Formula & Symmetry & Theory & Result \\
\hline
MnYTe3 & Pnma, #62 & r2SCAN+rVV10 & computed electronic band gap 0.00 eV \\
Bi3S5 & P-1 & the learned potential PET-MAD, at its own relaxed structure and not DFT's & MLIP-relaxed volume 26.09 Å³/atom; MLFF-predicted E_form after MLFF relaxation -0.321 eV atom⁻¹; ΔE_MLIP vs. competing phases (all phases MLIP-relaxed) 81 meV per atom \\